Simulation summary

Compound & Case & Method & Remark & Trap energy above the o-HfO2 valence band maximum, +5/+3 transition [eV] \\
\hline
an O vacancy with added N near the interface of orthorhombic HfO2(100) on amorphous SiO2 & 0.7 Å into the orthorhombic HfO2 from interface 1 & hybrid DFT (HSE06) & one site in one model; the defect moves or rebonds away from this site; includes a wider rearrangement of the stack; its depth differs with its charge; this method missed its lab check & 1.80 \\